* Au3Rh2Y3 (space group #189): r²SCAN net spin moment 0.00 Bohr magnetons per atom
* Ba6HfO8 (space group Fm-3m): PBE0 mean atomic volume 20.7 A^3/atom
* ZnMgS2 (space group #115): B3LYP enthalpy of formation -1.38 eV per atom
* AgCu2(O2)(SO4)2 (space group P-1): r2SCAN+U compression modulus 35 GPa